Formula	Case	Method	Net spin on the atom (in its Voronoi cell) [electrons]
c-elemental silicon	substitutional technetium, charge 0, spin 1/2, about D2d symmetry, nucleus: Si with 4 Si at 2.36 Å, 7.69 Å from the atom with the most spin, mean of 4 alike	DD-PBE0 on HSE06 geometries	0.003